Computed values

HSE06 run on AuK5O2Te (space group No. 123), neutral potassium vacancy (10-fold site), 36-atom host supercell, chemical potentials taken from the elemental phases (remark: doubtful: it includes the strain energy of another functional's geometry) finished: energy of formation = 2.8 eV
r2SCAN+SOC run on MoTa6C7 (space group No. 12), scandium-on-tantalum substitution (site 1 of 3), substituted fraction x = 1/18 (remark: doubtful: it includes the strain energy of another functional's geometry) finished: substitution energy E_sub = -1.1 eV
PBEsol run on Ga2Al3P3Sb2 (space group Imm2), (100) surface, 8.1 Å film finished: γ_surf = 0.7 J/m^2
vdW-DF-cx run on VBaS3, film with its surfaces parallel to the (110) planes, approximately 11 Å thick finished: total magnetic moment per atom = 0.1 μ_B/atom